First-principles data

DD-PBE0 on HSE06 geometries run on gallium nitride, B(Ga)–Be(i) complex, charge +1, spin 1/2, about Cs symmetry, nucleus: Ga with 4 N at 1.94 to 2.04 Å, 3.29 Å from the atom with the most spin (remark: this charge is never the stable one; the isotropic part lacks core polarization) finished: isotropic ⁶⁹Ga hyperfine coupling a = 325 MHz, axial ⁶⁹Ga hyperfine coupling b (A∥ = a + 2b) = 10.7 MHz